DFT results

Q: What does r²SCAN+rVV10 give for the reaction In-O + NH3 → In-NH2 + H-O of one molecule with one In-O bond in amorphous phase of In$_2$O$_3$ (at one 2.1 Å bond picked for a low transition state, with the attacked In bonded to 5 O, and the leaving O to 4 In at angles of 109°, 122° and 123° to the bond, with the molecule beside it, before it reacts) (remark: a learned potential made the glass; other bonds change too)?
A: The partial charge of the attacked indium from Bader analysis is 1.91 e, the net atomic charge of the leaving O from Bader analysis is -1.29 e, the QTAIM charge of the molecule's N atom is -1.43 e and the Bader effective charge of the H atom that undergoes transfer is 0.50 e.